Q: What does r²SCAN give for a nearest-neighbor S_O–Si_Hf pair in monoclinic HfO2 [P2_1/c, no. 14] (remark: some electrons of S_O–Si_Hf(-2) may be the host's own; a level of S_O–Si_Hf may be missing)?
A: The metastable transition level above valence band (-1/-2) is 4.59 eV.

Q: What does r²SCAN give for the (101) facet of GdPd2Ge2 [I4/mmm, no. 139] (terminated by half a layer of Gd over Pd)?
A: The surface energy is 1.32 J/m2.

Task: estimate the HSE result for a nearest-neighbor Ca_Ga–Cl_O pair in beta-Ga2O3.
Answer: binding energy (positive if they attract) (Fermi level at the host's own trapped hole's level) 0.09 eV, binding energy (positive if they attract) (Fermi level at mid-gap) 0.49 eV, binding energy (positive if they attract) (Fermi level at the conduction band's bottom) 0.49 eV and binding energy (positive if they attract) (between neutral defects) 3.90 eV

Q: What does r²SCAN+rVV10 give for the (001) facet of Sr2ZnBiN [P2_1/m, no. 11] (terminated by Sr over Bi)?
A: The surface energy is 0.66 J/m2.

Q: What does r²SCAN give for the (011) facet of MgAu2F8 [P2_1/c, no. 14] (terminated by F over F, Au, F and F)?
A: The filled surface states above valence top is 1.32 eV and the tensile surface stress averaged over directions is 0.1 N/m.

Q: What does HSE give for Ga on Cd's site next to P on Te's site in zinc-blende CdTe [F-43m]?
A: The net spin moment (charge 0) is 0 μB.

Q: What does r²SCAN+rVV10 give for Sr5Bi2Te2S6 [P-3m1, no. 164]?
A: The layer electron affinity is 4.05 eV, the layer thickness between outermost nuclei is 24.39 Å, the layer strain when freed is 0.0 %, the layer spacing in the crystal is 27.58 Å and the shortest contact between layers is 4.02 Å.

Q: What does r²SCAN give for neutral Va_Ti in Ti4Mn2N [Fd-3m, no. 227] (site 16c at 0 0 0, Ti-rich) (remark: ends as Mn on Ti's site beside a vacancy of Mn)?
A: The unrelaxed formation energy is 2.57 eV and the change of net moment is 2.3 μB.